DFT results

the RhIrSb (0 1 1) surface (Pnma) was studied in r2SCAN meta-GGA, where its surface energy equals 1.25 J/m².
Mg₃BeB₁₆ (Pm) was studied in HSE06 hybrid DFT, where its computed band gap equals 0.38 eV.
Within r2SCAN meta-GGA, the (111) surface of LaCuGeN (P4/nmm) (remark: on (111), with the saddle 0.12 eV below the gas) is found to have a barrier to splitting gaseous NH3 in r2SCAN of 0.00 eV.
alpha-Na₃SbS₄ was studied in HSE06 hybrid DFT, where its computed band gap equals 3.10 eV.
Within derived from HSE06, and from the study of self-trapping (r²SCAN, with the carrier's self-interaction removed), with any spin-orbit correction, eulytine-type Bi₄Ge₃O₁₂ is found to have a computed band gap, with any spin-orbit shift, less the depth of the self-trapped hole's level of 3.58 eV.
Fe₃Al₄N₅ (C222) was studied in r2SCAN meta-GGA, where its largest atomic moment equals 2.86 μB, its magnetisation equals 0.00 T, its size of the spin polarisation at Fermi level equals 0.00 % and its lead of parallel spins over the best other order equals -17 meV per magnetic atom.
the Co₂B (2 1 1) surface (I4/mcm) (slab: large) was studied in r2SCAN meta-GGA, where its adsorption energy of F by r2SCAN equals -0.92 eV.
the TiSnWO₇ (0 0 1) surface (P2₁/c) was studied in r²SCAN+rVV10, where its semilocal ionisation energy equals 8.75 eV and its semilocal electron affinity equals 6.87 eV.
AcGa₂ (P6/mmm) was studied in r²SCAN+rVV10, where its net magnetic moment equals 0.00 μB per atom.
Within r²SCAN+rVV10, Mg₂HfTe₄ (Cmmm) is found to have a formation energy of -0.95 eV per atom.
Within r2SCAN meta-GGA, ZnPtO3 (R-3) is found to have a formation energy of -1.01 eV per atom.
WNi12Ge3 (Im-3m) was studied in DFT (PBEsol), where its bulk modulus equals 228 GPa.
Within r2SCAN meta-GGA, the NdAl₃C₃ (0001) surface (P6₃/mmc) is found to have a work function of 2.01 eV.
Within rev-vdW-DF2, Ga₃SbO₆F₂ (P-31c) is found to have a density of 4.81 g/cm³ and an energy above competing phases of 94 meV/atom.
Within r2SCAN meta-GGA, K₂B₃C₁₃ (P6/mmm) is found to have a shear modulus of 64 GPa and a Young's modulus of 159 GPa.
Within a learned potential, on slabs that it relaxed and DFT didn't, BaRuO₃ (Pmn2₁) is found to have a mean surface energy of the equilibrium shape, from slabs that a learned potential relaxed and DFT didn't of 0.86 J/m², a share of the equilibrium shape on its main form of face, from slabs that a learned potential relaxed and DFT didn't of 48 %, a flatness of the equilibrium shape, from slabs that a learned potential relaxed and DFT didn't of 1.03, an elongation of the equilibrium shape, from slabs that a learned potential relaxed and DFT didn't of 2.18 and a sphericity of the equilibrium shape, from slabs that a learned potential relaxed and DFT didn't of 0.86.
Within r²SCAN+rVV10, MgZrS₃ (C2/m) is found to have a volume of 21.3 Å³ per atom.
Within HSE06 hybrid DFT, La₂ONBr (I-4m2) is found to have a computed band gap of 2.39 eV.
TaOsIrZn (P4₂/mmc) was studied in r2SCAN meta-GGA, where its net magnetic moment equals 0.00 μB per atom.
Within r2SCAN meta-GGA, BaAc₂Al₂TiO₉ (P3m1) is found to have a shear modulus of 121 GPa and a Young's modulus of 299 GPa.
YFe24Ni23 (Fmmm) was studied in DFT (PBEsol), where its density equals 8.69 g/cm³, its energy above competing phases equals 81 meV/atom and its states at Fermi level equals 0.65 per eV per atom.
BaPbSb2(PO4)4(P2O7) (P3) was studied in r²SCAN+rVV10, where its net magnetic moment equals 0.00 μB per atom.
PdSn₂ (Cmce) was studied in r2SCAN meta-GGA, where its density equals 8.68 g/cm³, its energy above competing phases equals 5 meV/atom and its states at Fermi level equals 0.34 per eV per atom.
In experiments on Sr2Ta2O7 (Cmcm), the band gap is 4.55 eV (powder). Within HSE06 hybrid DFT, Sr₂Ta₂O₇ (Cmc2₁) is found to have a computed least direct gap of 4.49 eV.
Li₃Ba₃Sm₂ScO₉ (C2/c) was studied in r²SCAN+rVV10, where its formation energy equals -3.06 eV per atom.
Within HSE06 hybrid DFT, BiAlO₃ (Pnma) is found to have a net magnetic moment of 0.00 μB per atom.
Hf₅Al₂C₃ (R-3m) was studied in r2SCAN meta-GGA, where its net magnetic moment equals 0.00 μB per atom.
Within r²SCAN+rVV10, neutral V(Se) in Cd₄Se₃S (Pmn2₁) (Se-rich limit) is found to have a formation energy of 2.92 eV.
Within r2SCAN meta-GGA, Ni₃GeSe₂ (P6₃/mmc) is found to have a shear modulus of 15 GPa and a Young's modulus of 41 GPa.
Si₂ON₂ (R-3m) was studied in HSE06 hybrid DFT, where its computed least direct gap equals 5.51 eV.
W₈C₇ (P-6m2) was studied in r2SCAN meta-GGA, where its net magnetic moment equals 0.00 μB per atom.
Neutral V(Al) in Zr₂AlN MAX phase was studied in r2SCAN meta-GGA, where its change of the net moment by a vacancy equals 1.37 μB.